First-principles data

* HfO2 [Pca21], C on O's site, charge +3, spin 1/2, on the O site with 4 Hf at a mean 2.18 Å, about C1 symmetry, nucleus: Hf with 6 O at 2.02 to 2.32 Å and 1 C at 2.25 Å, 2.25 Å from the atom with the most spin: PBEsol on HSE06 geometries (remark: the electron may be partly the host's own; the isotropic part lacks core polarization) ¹⁷⁷Hf Fermi contact hyperfine interaction 46.1 MHz, axial hyperfine constant b of hafnium-177 with A∥ = a + 2b 10.6 MHz